## Na8SnGeO6 (space group P1)
r²SCAN results
remark: doubtful: it includes the strain energy of another functional's geometry
Na4SnO3–Na4GeO3 mixing energy (P1 endmembers as reference): 2.005 meV per atom